First-principles data

* Ir5CoAl4 (space group P4/mmm), (110) surface, 6.3 Å film: PBEsol magnetic moment per atom 0.3 μB/atom